## monoclinic Au$_5$V [P2/m, monoclinic]
DFT (r2SCAN) results
E$_{form}$: -0.05 eV atom⁻¹

## tetragonal Ca$_2$LiNS [P4/mmm, tetragonal]
LAK results
E$_{form}$: -1.36 eV atom⁻¹

## monoclinic InCuAu$_4$ [C2/m, monoclinic]
hybrid DFT (HSE06) results
E$_{form}$: -0.11 eV atom⁻¹

## monoclinic HgBeS$_2$ [Cm, monoclinic]
DFT (r2SCAN) results
E$_{form}$: -0.67 eV atom⁻¹

## Sc2MgSi2 [P4/mbm]
hybrid DFT (HSE06) results
remark: doubtful: it includes the strain energy of another functional's geometry
E$_{form}$: -0.73 eV atom⁻¹

## trigonal NbZrHfTe$_6$ [P3m1, trigonal]
BEEF-vdW results
E$_{form}$: -0.66 eV atom⁻¹

## delafossite CuGaO2 [R-3m]
MACE-MPA-0 (machine-learned potential) results
E$_{form}$: -1.47 eV atom⁻¹

## In5NAs4 [Imm2]
hybrid DFT (HSE06) results
E$_{form}$: -0.17 eV atom⁻¹

## Sr2MgSe3 [P-3m1]
DFT (LDA) results
E$_{form}$: -1.80 eV atom⁻¹

## trigonal Sn$_2$In$_3$ [P$\bar{3}$m1, trigonal]
DFT (PBEsol) results
E$_{form}$: 0.04 eV atom⁻¹

## AgAlO2 [P63/mmc]
SCAN results
remark: doubtful: it includes the strain energy of another functional's geometry
E$_{form}$: -2.26 eV atom⁻¹

## BaSrNi4 [Immm]
DFT (PBEsol) results
E$_{form}$: 0.09 eV atom⁻¹

## tetragonal Al$_4$CO$_4$ [I$\bar{4}$, tetragonal]
DFT (PBEsol) results
E$_{form}$: -2.23 eV atom⁻¹
measured: Al4CO4 (phase not stated): formation enthalpy = -557.8 kcal/mol (298 K, critically assessed value)

## Cd2SO [Cm]
DFT (LDA) results
E$_{form}$: -0.87 eV atom⁻¹

## orthorhombic AuPtY$_2$ [Amm2, orthorhombic]
PET-OMAD-S (machine-learned potential) results
E$_{form}$: -1.05 eV atom⁻¹

## rhombohedral Sc$_3$O [R$\bar{3}$c, rhombohedral]
SevenNet-0 (machine-learned potential) results
E$_{form}$: -1.51 eV atom⁻¹

## monoclinic La$_2$Na$_2$SeS$_3$ [Cm, monoclinic]
DFT (r2SCAN) results
E$_{form}$: -2.12 eV atom⁻¹

## tetragonal WZnO$_4$ [I4$_1$/a, tetragonal]
DFT (PBEsol) results
remark: doubtful: it relaxed to a cell whose proportions differ from the given one's by over 8%
E$_{form}$: -1.86 eV atom⁻¹
measured: WZnO4 (P2/c): formation enthalpy = -293 kcal/mol (298 K)

## GaSnO3 [P-31m]
DFT (r2SCAN) results
E$_{form}$: -1.74 eV atom⁻¹

## orthorhombic Pb$_2$Ti$_3$ZrO$_4$ [Amm2, orthorhombic]
DFT (r2SCAN) results
E$_{form}$: -2.08 eV atom⁻¹

## tetragonal Cs$_2$PoBr$_2$Cl$_4$ [I4/mmm, tetragonal]
r2SCAN+rVV10 results
remark: doubtful: it includes the strain energy of another functional's geometry
E$_{form}$: -1.63 eV atom⁻¹

## orthorhombic Zn$_6$S$_5$Se [Pmm2, orthorhombic]
r2SCAN+D4 results
remark: doubtful: it includes the strain energy of another functional's geometry
E$_{form}$: -0.99 eV atom⁻¹

## tetragonal Li$_3$La$_2$Ca [P4/mmm, tetragonal]
DFT (r2SCAN) results
E$_{form}$: 0.09 eV atom⁻¹

## tetragonal AuIrHf$_4$ [P4/mmm, tetragonal]
TM results
E$_{form}$: -0.53 eV atom⁻¹